Simulation summary

Crystal; Symmetry; System; observed; Theory; Remark; Result
InGaSbAs; P3m1; Se_Sb defect, 11.1% Se doping; -; r2SCAN; -; near-Fermi-level density of states (DOS, window half-width ≈ 0.4 eV) 0.107 states/eV per atom
SnSi5C6; P3m1; neutral Va_C defect (site 4 of 6), cell size N_atoms = 48; -; PBEsol; -; "average outward breathing displacement of the defect's nearest neighbours 0.012 Å; maximum host-atom displacement Δr_max 0.146 Å"
IrPt; R-3m; -; -; r2SCAN; -; "a 2.767 Å; lattice constant c 13.39 Å"
Cu2WS2Se2; Fmm2; sheet, 2 layers; -; LDA+U; doubtful; EA 4.27 eV
SiC; P-6m2; 2D form, 2L; SiC (phase not stated): electron affinity = 4 eV; r2SCAN+rVV10; doubtful; EA 2.64 eV
MoSSe; -; 2D form; -; revTPSS; doubtful; EA 3.63 eV
InGa4N5; I-4; neutral Va_N defect (next to 3 Ga and 1 In), supercell size: 30 atoms, reference: pure elements; -; PBEsol; -; energy of formation 3.10 eV
BiSbSeTe2; P2/m; 2D form, 2L; -; r2SCAN+D3(BJ); -; ionisation energy 5.10 eV